First-principles data

Crystal & Space group & Case & Method & Remark & Result \\
\hline
Ru5CuAl6 & Cmmm & - & PW91 & - & density of states N(E) averaged over approximately E$_F$ ± 0.4 eV 0.490 states/eV per atom \\
ZnGeN$_2$ (zinc germanium nitride) & R3m & - & PBEsol & - & softest optical mode frequency at q = 0 (negative if unstable) 120.1 cm^-1 \\
CuAl$_3$ & C2/m & - & EAM (force field) & - & bulk modulus B 151 GPa \\
SnO$_2$ (stannic oxide) & P4$_2$/nmc & at p = 2 GPa & PBE & - & softest optical mode frequency at q = 0 (negative if unstable) 11.62 cm^-1 \\
MnCoSb$_2$As$_2$ & Pm & - & MACE-MPA-0 (machine-learned potential) & - & ΔE$_f$ -0.15 eV/atom \\
Pb5Zr3Hf2O15 & R3m & - & MACE-MPA-0 (machine-learned potential) & - & bulk modulus B 123 GPa \\
SnGe$_2$Si$_2$ & R3m & at p = 1 GPa & r²SCANh & - & calculated E$_{gap}$ 0.55 eV \\
FeCo$_5$Pd$_2$ & P3m1 & - & MACE-MPA-0 (machine-learned potential) & - & bulk modulus B 172 GPa \\
SiO2 & P6422 & +4.5% uniaxial strain along [1-100] & PBE & doubtful & harmonic average of the effective mass of holes over crystal directions 2.696 m0 \\
WMoS$_4$ & P$\bar{3}$m1 & (0001) plane strained biaxially by +0.5% & GFN1-xTB (tight binding) & doubtful: it relaxed to a cell whose proportions differ from the given one's by over 8% & mean atomic volume 17.4 A^3/atom \\
TiSi$_3$O$_8$ & Immm & - & GLLB-SC & - & calculated smallest direct gap 3.969 eV \\
Al3GaO6 & R3 & - & PBE & - & harmonic average of the effective mass of holes over crystal directions 1.814 m0 \\
Sr3CaSe4 & Cmmm & -0.8% biaxial strain in the (001) plane & PET-OMAD-S+D3(BJ) (machine-learned potential) & - & softest optical mode frequency at q = 0 (negative if unstable) 64.30 cm^-1 \\
Sn$_4$GePb$_3$ & Pm & - & PBE & - & crystal density 6.454 g cm⁻³; mean nearest-neighbor separation 2.848 Å; lattice parameter along the a axis 8.203 Å; cell parameter along the b axis 4.702 Å; unit-cell parameter c 8.267 Å; lattice parameter β (conventional cell) 109.4 ° \\
Sr$_3$Hf$_2$SnO$_9$ & P4/mmm & - & TPSS & - & harmonic average of the effective mass of holes over crystal directions 1.322 m0 \\
1T-HfSe2 & P-3m1 & -1.5% biaxial strain in the (0001) plane & PBE+D3(BJ) & - & softest optical mode frequency at q = 0 (negative if unstable) 95.61 cm^-1 \\